Formula; System; Method; Remark; Quadrupole coupling C_Q of ⁶⁷Zn [MHz]; Field-gradient asymmetry η
a-GaZnO (Ga:Zn = 1:5); "Zn atom (bonded to 3 O and 1 H; to 4 O without the defect; 1.75 Å from the defect) at an O vacancy holding one H (charge +1; as H on metal; the missing O was bonded to 5 Zn; nearest metals Zn at 2.1 Å, Zn at 2.1 Å, Zn at 2.4 Å, Zn at 2.4 Å and Zn at 2.8 Å)"; r2SCAN; "such values missed their lab check; a learned potential made the glass"; 17.0; 0.17